Zr3Ir6Fe2Co [C2/m, No. 12]
functional: PET-OMat-S (machine-learned potential)
remark: without LO-TO splitting
highest-frequency Γ mode without LO–TO splitting: 238 cm⁻¹

Zn2SiO4 [P-3m1, No. 164]
functional: SOGGA
remark: without LO-TO splitting
highest-frequency Γ mode without LO–TO splitting: 918 cm⁻¹

CaHfSiO5 [C2/c, No. 15]
functional: r2SCAN
remark: without LO-TO splitting
highest-frequency Γ mode without LO–TO splitting: 982 cm⁻¹

Si2CN4 [Aea2, No. 41], +1% (001) biaxial strain
functional: r2SCAN+D4
remark: without LO-TO splitting
highest-frequency Γ mode without LO–TO splitting: 2307 cm⁻¹

V5Pd [Cmmm, No. 65], [001] axis strained uniaxially by -2.25%
functional: MEAM (force field)
remark: doubtful: it relaxed to a cell whose proportions differ from the given one's by over 8%; without LO-TO splitting
highest-frequency Γ mode without LO–TO splitting: 294 cm⁻¹

CaCo2O6 [P-31m]
functional: PET-OMat-S (machine-learned potential)
remark: without LO-TO splitting
highest-frequency Γ mode without LO–TO splitting: 627 cm⁻¹

TiSi3C4 [Pmm2], +1% biaxial strain in the (001) plane
functional: r2SCAN
remark: without LO-TO splitting
highest-frequency Γ mode without LO–TO splitting: 839 cm⁻¹

Ba2LaNbO6 [C2/m, No. 12], [010] axis strained by +2%, remaining dimensions unchanged
functional: PBEsol
remark: without LO-TO splitting
highest-frequency Γ mode without LO–TO splitting: 736 cm⁻¹

Rb2ZrCl2I4 [C2/m, No. 12], +1.5% biaxial strain parallel to (001), zero out-of-plane strain
functional: PBEsol
remark: without LO-TO splitting
highest-frequency Γ mode without LO–TO splitting: 308 cm⁻¹

BeZn3Te4 [P-4m2, No. 115], +1.2% (100) biaxial strain
functional: r2SCAN
remark: without LO-TO splitting
highest-frequency Γ mode without LO–TO splitting: 448 cm⁻¹

AgPt [P4/nmm, No. 129]
functional: MACE-MPA-0 (machine-learned potential)
remark: without LO-TO splitting
highest-frequency Γ mode without LO–TO splitting: 155 cm⁻¹

Al5AsSb4 [R3m, No. 160], [1-100] axis strained by +3%, remaining dimensions unchanged
functional: HSE06
remark: without LO-TO splitting
highest-frequency Γ mode without LO–TO splitting: 355 cm⁻¹